The reaction O-H* + HfCl4 → O-HfCl3* + HCl at a full inhibitor layer of acetic acid (bound by AcOH + OH* → C2H3O2* + H2O; 3.4 per nm²), less one molecule per cell, on amorphous SiO₂ film surface with an areal OH density of 4.1/nm² (1.45 nm² cell) was studied in ωB97M-V//r2SCAN+rVV10 (remark: not checked against measurements; one patch of a glass that a learned potential made; the slab has a lower form), where its transition-state energy referenced to the reactants at infinite separation equals -0.51 eV, its transition-state energy relative to the adsorbed state equals 0.83 eV, its increase in TS energy caused by the inhibitor, relative to the uninhibited surface, each at its best site equals 0.20 eV, its ΔE_rxn (separated reactants → adsorbed products) equals -0.86 eV and its ΔEr for non-interacting reactants going to non-interacting products equals -0.57 eV.